Simulation summary

- Bi2 In1 O6 Rh1 (P21/c): HSE06 hybrid DFT calculated energy band gap 2.2 eV